Calculated properties

We ran r2SCAN meta-GGA on an O atom (bonded to 3 Ga; 3.12 Å from the defect) at interstitial H (charge +1; as a hydroxyl; nearest metals Ga at 2.3 Å, Ga at 2.4 Å, Ga at 2.7 Å, Ga at 2.9 Å and Ga at 3.0 Å) in amorphous gallium zinc oxide with an atomic Ga:Zn ratio of 5:1 (remark: not checked against measurements; a learned potential made the glass; without the cell's charged background, about 0.2 eV higher per unit of positive charge; with the core hole its sign may differ) and found that its initial-state O 1s core-level binding energy shift relative to the O average in the defect-free film is -0.14 eV and its initial-state oxygen 1s core-electron binding energy minus that of the same atom without the defect is -0.15 eV.
When the indium-nitrogen pair (In_Sn–N_O) in tetragonal rutile tin dioxide (charge +3, spin 1/2, about C1 symmetry, nucleus: Sn with 6 O at 2.02 to 2.35 Å, 3.38 Å from the atom with the most spin) is calculated with r²SCAN on HSE06 geometries (remark: the isotropic part lacks core polarization), the Fermi contact term of the ¹¹⁹Sn hyperfine interaction is -55.5 MHz and the anisotropic part (A∥ − a)/2 of the ¹¹⁹Sn hyperfine interaction is -2.62 MHz.
When gaseous InMe(OH2) (name: aqua(methyl)indium) is calculated with G0W0@ωB97X-D3(BJ)//ωB97X-D3(BJ) (remark: not checked against measurements), the binding energy of the occupied level numbered 2 from the HOMO, degenerate sets counted once is 11.1 eV, the binding energy of the occupied level numbered 3 from the HOMO, degenerate sets counted once is 13.0 eV, the binding energy of the occupied level numbered 4 from the HOMO, degenerate sets counted once is 13.1 eV, the binding energy of the occupied level numbered 5 from the HOMO, degenerate sets counted once is 13.5 eV, the binding energy of the occupied level numbered 6 from the HOMO, degenerate sets counted once is 15.6 eV and the binding energy of the occupied level numbered 7 from the HOMO, degenerate sets counted once is 19.6 eV.
When CH2OH on ruthenium(10-15) with a Me-amd precoverage of 2.4 per nm² (1.69 nm² cell, Me-amd: N,N'-dimethylacetamidinate) is calculated with r²SCAN+rVV10//rev-vdW-DF2 (remark: the same calculation in rev-vdW-DF2 missed its lab check on clean surfaces; the clean surface's cell may differ in width), the weakening of adsorption relative to the clean surface (positive if weaker) is 0.52 eV.
When the reaction O-ZnMe* + H → O-Zn(CH2)* + H2 (hydrogen abstraction by a radical; following O-H* + ZnMe2 → O-ZnMe* + CH4; the grafted Zn is bonded to one O of the surface) on α-cristobalite SiO2(101) with 4.9 single silanols per nm² (1.63 nm² cell) is calculated with transition-state theory on ωB97M-V//r²SCAN+rVV10 (remark: not checked against measurements), the log10 of the gas-surface reaction rate in s⁻¹ per free site at a reactant gas pressure of 1 Torr and 100 °C is -0.1, the log10 of the gas-surface reaction rate in s⁻¹ per free site at a reactant gas pressure of 1 Torr and 200 °C is 0.9, the log10 of the gas-surface reaction rate in s⁻¹ per free site at a reactant gas pressure of 1 Torr and 300 °C is 1.5 and the log10 of the gas-surface reaction rate in s⁻¹ per free site at a reactant gas pressure of 1 Torr and 400 °C is 2.0.
When diffusive transport of copper along the Rh(111)/TiN(111) coincidence interface (TiN terminated by N) (16:13 supercell match, relative rotation 13.9°, with the strain (-0.4% and -0.4%) applied to TiN) is calculated with r2SCAN meta-GGA (remark: this method missed its lab check; an idealized interface), the segregation energy from the Rh lattice interior, most stable bulk site as reference (negative = stable segregation) is -0.49 eV.
We ran rev-vdW-DF2 on the reaction CH2CH* → CH2C* + H* on Al/Cu-terminated η2-CuAl(001) (axes b < c < a) and found that its C-H bond length in the transition state (breaking bond) is 1.89 Å, its ν‡ (magnitude of the imaginary frequency, fixed slab) is 673 cm⁻¹, its transition-state net Bader charge of the adsorbate is -2.01 e and its ZPE correction to Ea,fwd is -0.15 eV.
When gaseous GeBr4 (name: germanium tetrabromide) is calculated with binary-encounter-Bethe (BEB) theory on Hartree-Fock orbitals with an ωB97M-V threshold (remark: this method missed its lab check), the peak electron-impact TICS is 18.1 Å².
When the arsenic-nitrogen pair (As_C–N_C) in cubic diamond (carbon) (charge +1, Cs symmetry, atom: the defect's N, with 2 C and 1 As as neighbours) is calculated with r2SCAN meta-GGA, the largest eigenvalue of the on-site force-constant matrix (all other atoms held fixed) is 58.5 eV/Å², the on-site force constant along the intermediate principal axis (all other atoms fixed) is 46.9 eV/Å² and the on-site IFC (softest axis, other atoms fixed) is 24.1 eV/Å².
When heavily doped InGaZnO4 (R3m) in which 1.4×10²¹ boron atoms per cm³ replace 11.1% of the zinc atoms (crystalline, Ga and Zn in distinct layers, ordered neutral dopants, lattice constants fixed at pristine r2SCAN values, dopant site symmetry m, SOC neglected) is calculated with r2SCAN meta-GGA (remark: the same calculation in HSE06 missed its lab check; another form is close in energy, and other methods may prefer it), the ΔEBM (pristine host, rigid-band model, equal electron density) is 1.350 eV, the optical mass m_opt of the unperturbed host bands filled to the same electron concentration is 0.467 m_0 and the unscreened Drude plasma frequency of the pure host with equivalent rigid-band electron doping is 2.01 eV.
When the aqueous cleavage of the Si-O bond of Si(NH2)(OH)2-OSiH3 (a cluster model of silicon oxynitride) by HF2⁻ with NH4⁺ (3 further explicit waters, etchant at 1 mol/L, its parts already together, an alternative to the lowest path found, associative path) is calculated with r²SCAN-D4/SMD//B3LYP-D4 (remark: this method missed its lab check; the vibrations don't confirm a saddle), the Gibbs energy of activation at 25 °C taken as the largest increase from the reactants or any preceding minimum is 63.1 kJ/mol.
We ran a mean-field microkinetic model on rev-vdW-DF2 (worse than guessing on published processes) on the Ni(iPr-dad)2/purge/Al(CH3)3/purge thermal ALD sequence for Ni2Al3 on Ni2Al3(10-11) (Al termination) (doses: 10 Pa for 2 s then 100 Pa for 10 s, with 5 s purges, iPr-dad: 1,4-diisopropyl-1,4-diazabutadiene) (remark: this model missed its lab check; the precursor already loosens a ligand as it lands; the model has no sink for the precursor's carbon, so any that stays limits growth; saturation is unsure, as dense layers rebuild the surface; the cycles deposit an excess of the co-reactant's metal, with solid C favoured; the co-reactant alone keeps depositing its own metal) and found that its net growth per cycle of aluminum at a deposition temperature of 400 °C is 3.7 atoms/nm² and its net growth per cycle of nickel at a deposition temperature of 400 °C is 0.00 atoms/nm².
When the gas-phase ligand exchange Hf(CH3)2F2 + Al(CH3)3 → Hf(CH3)3F + Al(CH3)2F is calculated with PBE0-D3(BJ)//ωB97X-D3(BJ) (remark: not checked against measurements), the enthalpy of reaction at 298 K is 35.6 kJ/mol.
When the reaction Zr* + 4 F* + CF3COOH(g) → Zr vacancy + ZrF3(CF3COO)(g) + HF(g) at a top Zr atom (originally bonded to 6 F; already out on the surface, 6.4 Å from its lattice site) on fluorinated monoclinic ZrO2(-111) surface at a F coverage of 18.0 nm⁻² (after surface restructuring, in a cell of 1.33 nm²) is calculated with ωB97M-V//r²SCAN+rVV10 (remark: r2SCAN+rVV10 missed its lab check on which materials etch; the surface has many rebuilt forms, and lower ones may exist; the surface is metastable, as it has a lower form), the net reaction energy per atom removed is 2.80 eV.
When the gas-phase dissociation CoCp(CO)(OH2)⁻ (in loosely held pieces) → CoCp(OH2)⁻ (rearranged) + CO is calculated with ωB97M-V//ωB97X-D3(BJ) (remark: not checked against measurements; spin-contaminated), the D(0 K) is 0.83 eV.
When the hafnium-oxygen pair (Hf_La–O_i) in hexagonal lanthanum oxide (P-3m1) (charge +2, spin 1/2, about C1 symmetry, nucleus: La with 8 O at 2.34 to 3.14 Å, 4.88 Å from the atom with the most spin) is calculated with PBEsol on HSE06 geometries, the ∫(ρ↑ − ρ↓) dV over the atom's Voronoi cell is 0.004 electrons.
When a shorted capacitor of wurtzite Al0.67Sc0.33N (0001) between Mo(110) electrodes (8 cation planes thick, ordered alloy with zigzag chains of the rarer cation, at +2% biaxial strain, bcc Mo strained to fit the film, abrupt single-domain model) is calculated with r²SCAN+rVV10 (remark: not checked against measurements), the mean bulk cation–anion polar displacement along the out-of-plane direction is 0.43 Å.
When an adsorbed atomic O layer on the Pt(111) face (O coverage of 4.2 atoms/nm²) is calculated with r²SCAN+rVV10 on rescaled rev-vdW-DF2 geometries (remark: the same calculation in rev-vdW-DF2 missed its lab check on pure metals), the mean adsorption energy per O atom, O taken from gaseous H2O minus H2, negative if exothermic is 1.21 eV.
We ran HISS on the hafnium-vacancy pair (Hf_In–V_Ga) in IGZO (P2/m) (cation-ordered, 6-fold O-coordinated In site at a mean 2.19 Å, total moment 0 μB (charge +2) and 1 μB (charge +1), metastable at charges +2 and +1) (remark: the same atoms are lower as another defect; the spin is unsure; may be a broken-symmetry spin state; an unsure charge correction; such barriers missed their lab check, and real ones can be far lower) and found that its electron capture barrier from Marcus theory (initial charge state +2) is 0.37 eV and its non-radiative hole-capture barrier by Marcus theory, starting from charge state +1 is 0.00 eV.
When the reaction TaCp(CO)4* + H* → Ta(CO)4* + CpH* on N-terminated ε-TaN(10-11) is calculated with r²SCAN+rVV10//rev-vdW-DF2 (remark: this method puts whole depositions too far uphill), the surface reaction energy ΔE, each adsorbate in its own cell is -1.45 eV.
We ran r2SCAN meta-GGA on the boron-hydrogen pair (B_Al–H_i) in aluminum nitride (μ_tot(q = 0) = 1 μB, μ_tot(q = -1) = 0 μB, q = -1 in a metastable atomic configuration) (remark: one charge is never the lowest (negative U); such values missed their lab check) and found that its energy released on relaxing charge state 0 from the equilibrium geometry of charge state -1 to its own is 1.34 eV, its Huang–Rhys factor in charge state 0, starting from the geometry of charge state -1 is 22, its effective harmonic phonon energy of the q = 0 potential energy curve in the 0/-1 configuration coordinate diagram is 57 meV, its energy released on relaxing charge state -1 from the equilibrium geometry of charge state 0 to its own is 1.07 eV, its Huang–Rhys factor in charge state -1, starting from the geometry of charge state 0 is 15 and its effective harmonic phonon energy of the q = -1 potential energy curve in the 0/-1 configuration coordinate diagram is 67 meV.
We ran TASK on r²SCAN+rVV10 geometries on 2H-WS2:Tc (P63/mmc, [Tc] = 7.7×10²⁰ cm⁻³, 4.17% of W sites) (layered bulk, q = 0 dopants in a periodic supercell, cell fixed at the host r2SCAN+rVV10 lattice, dopant site mm2, spin-orbit coupling not included) (remark: not checked against measurements; another form is close in energy, and other methods may prefer it) and found that its calculated mean energy of the majority-spin Tc d level in the gap relative to the VBM is 0.81 eV, its calculated bottom of the majority-spin Tc d level in the gap, above the valence band edge is 0.63 eV, its calculated E_top of the majority-spin Tc d gap level − E_VBM is 0.88 eV, its occupation of the Tc d level in the gap, majority spin is 100 % and its Tc site-projected fraction of the majority-channel Tc d-like gap level is 34 %.
We ran r²SCAN with a full core hole on an O atom (neighbours In at 2.00 Å (which has 4 O), In at 2.03 Å (5 O), In at 2.19 Å (5 O); 3.04 Å from the defect) at an O vacancy (charge +2; the missing O was bonded to 1 In and 2 Zn; nearest metals In at 2.4 Å, Zn at 2.4 Å, Zn at 2.7 Å, In at 3.6 Å and In at 3.7 Å) in amorphous In-Zn oxide (In:Zn = 5:1) (1 eV broadening, energy scale calibrated to ZnO's measured peak) (remark: such values missed their lab check; a learned potential made the glass) and found that its X-ray absorption onset E_onset at the O K edge (0.25 Mb criterion) is 530.63 eV, its normalized first moment of the O K-edge XAS spectrum over 528–548 eV is 538.33 eV, its location of the 1st of 4 maxima in the O K-edge absorption cross-section is 533.7 eV, its energy position of oxygen K-edge XANES peak 2 of 4 is 535.0 eV, its photon energy at the 3rd of 4 O K-edge absorption maxima is 538.3 eV and its photon energy of the 4th of 4 absorption maxima at the oxygen K edge is 545.7 eV.
We ran rev-vdW-DF2 on an ordered monolayer of the alkyne C20H38 (R-C≡CH → RCC* + ½ H2, R = octadecyl) on pristine Ag(111) (3.97 molecules per square nanometre, with 2 in the computational cell) (remark: not checked against measurements) and found that its per-molecule reaction energy ΔEr (from the uncoated surface and gaseous reactant, ΔEr < 0 favorable) is -1.50 eV, its ΔE_rxn per unit area (vs uncoated surface + gas, negative if exothermic) is -6.0 eV/nm² and its work function of the bare surface is 4.80 eV.